With HSE06@PBE, we obtain for KSn3P3 (Pnma) (-3.6% uniaxial strain along [010]) a calculated E_g^dir of 1.896 eV.

Calculations on ZrSn4S8Se2 (P3m1, no. 156) (+1.5% biaxial strain in (0001), no Poisson relaxation) with DFT (LDA) yield a calculated E_g^dir of 1.074 eV.

With DFT (LDA), we obtain for Te8S (C2) a calculated E_g^dir of 0.170 eV.

With optB88-vdW, we obtain for a nanosheet of HfZrSiGeTe8 (uniaxial strain of +2% parallel to the shortest primitive vector) a calculated E_g^dir of 0.927 eV.